Calculated properties

Within hybrid DFT (HSE06), CsRbSrSn2S4 [Cm, #8] is found to have a mean Cs–neighbor distance (12 nearest neighbors) of 3.849 angstrom and a mean Rb–neighbor distance (12 nearest neighbors) of 3.826 angstrom.